Computed values

DFT-LDA run on (10-10)-oriented Ca2YGa6 surface (space group #191), 6.3 Å thick film (remark: doubtful) finished: density of states within about 0.2 eV of the Fermi level = 0.628 states/eV per atom